Simulation summary

Ti₈VSb₂ (Immm)
functional: DFT (r2SCAN)
largest magnetic moment from the spin density integrated over an atomic sphere: 0.64 Bohr magnetons

Zr₂CoPdZn (P2₁/m)
functional: DFT (r2SCAN)
largest magnetic moment from the spin density integrated over an atomic sphere: 0.43 Bohr magnetons

Cr2NiIr (Pmm2)
functional: DFT (r2SCAN)
largest magnetic moment from the spin density integrated over an atomic sphere: 2.68 Bohr magnetons

Mg₁₃Co (C2/m)
functional: DFT (r2SCAN)
largest magnetic moment from the spin density integrated over an atomic sphere: 1.29 Bohr magnetons